DFT results

- CdAlPS [R3m, no. 160]: AK13 electron effective mass m* 0.33 m_e
- CsRb2K3TeS2Se3 [P1]: PET-MAD-S 1.6 (machine-learned potential) compression modulus 15 GPa